With LDA, we obtain for wurtzite AlN with 8.33% Ga and 8.33% Y on the cation sublattice (fully relaxed, one Al40Ga4Y4N48 SQS, lowest unconstrained polarization switching pathway found for 48 f.u.) (remark: not checked against measurements) a switching barrier of 80.1 meV per formula unit.